Within ωB97X-D3(BJ), gaseous MnH(CO)5⁻ (doublet, anion of: pentacarbonylhydridomanganese) is found to have a Hirshfeld charge on Mn of -0.15 e, a Hirshfeld charge on H of -0.07 e, a least positive Hirshfeld partial charge among the CO ligands of -0.21 e, a most positive Hirshfeld fragment charge of any coordinated CO of -0.14 e, a Hirshfeld spin population on the Mn atom of 0.34 and a Hirshfeld spin population on the H atom of 0.00.

Within ωB97M-V//r²SCAN+rVV10, the reaction Al* + 3 F* + 3 HCl(g) → Al vacancy + AlCl3(g) + 3 HF(g) at a top Al atom (originally bonded to 3 F and 3 O) on fluorinated α-Al$_2$O$_3$(0001) with 10.2 F/nm² (on a reconstructed surface, cell area 1.37 nm²) (remark: r2SCAN+rVV10 missed its lab check on which materials etch; the starting site has a lower form; the surface has many rebuilt forms, and lower ones may exist) is found to have an overall reaction energy per removed atom of 5.24 eV.

Within ωB97M-V//r²SCAN+rVV10, the reaction H2(g) + CH3* → H* + CH4(g) (exchange with a surface group; the molecule's H atom bonds to the surface group's C atom, and the rest of the molecule stays on the surface) at a surface Ga atom on GaAs (110) surface, otherwise clean (with an H-terminated As neighbour, 1.35 nm² supercell) (remark: not checked against measurements) is found to have an activation energy from the adsorbed state of 1.70 eV, an apparent activation energy (TS relative to the separated reactants) of 1.58 eV, a reverse activation barrier measured from the adsorbed final state of 1.82 eV and an overall energy barrier including desorption (largest rise from any state to a later one) of 1.70 eV.

Within ωB97M-V//ωB97X-D3(BJ), gaseous CBr2I (name: dibromoiodomethyl radical) (remark: not checked against measurements) is found to have a vertical ionization potential of 7.87 eV, a vertical electron affinity of 1.17 eV, an adiabatic EA of 2.32 eV and an anion vertical detachment energy of 3.22 eV.